compound; symmetry; system; method; result
CuAu-type NbIr; -; Na-for-Nb substitution (NaNb), on 1 of 16 sublattice sites; r2SCAN-L; average DOS within approximately ±0.4 eV of the Fermi level 0.862 states/eV per atom
rhombohedral Al₂B₅N₅As₂; R3m; P-for-N substitution (PN) (site 4 of 5), 20% P doping; LDA; average DOS within approximately ±0.4 eV of the Fermi level 0.093 states/eV per atom
YPd3Al2; P63/mmc; Zn substituting for Pd (4-fold site), 1 in 24; r²SCAN; average DOS within approximately ±0.4 eV of the Fermi level 0.403 states/eV per atom
V2Ru4GaSi; P42/mmc; -; HLE17; "average DOS within approximately ±0.4 eV of the Fermi level 0.618 states/eV per atom; spin polarisation near the Fermi level 65.72 %; largest local magnetic moment (spin contribution) 1.445 Bohr magnetons"
hexagonal YSi₂; P6/mmm; -; HSE03; average DOS within approximately ±0.4 eV of the Fermi level 0.476 states/eV per atom
orthorhombic IrRhCoAl₃; Pmm2; neutral Ir-site vacancy (VIr) (next to 8 Al, 2 Co and 4 Ir), calculated in a cell of 48 atoms; PBEsol; "average DOS within approximately ±0.4 eV of the Fermi level 0.335 states/eV per atom; largest local magnetic moment (spin contribution) 0.000 Bohr magnetons"
orthorhombic Zr₄InN₂; Cmcm; Zn-for-In substitution (ZnIn), on 1 of 4 sublattice sites; HSE06; average DOS within approximately ±0.4 eV of the Fermi level 0.298 states/eV per atom
monoclinic LaY₅As₆; C2/m; neutral He in an interstitial position (Heᵢ), calculated in a cell of 36 atoms; r2SCAN+SOC; average DOS within approximately ±0.4 eV of the Fermi level 0.073 states/eV per atom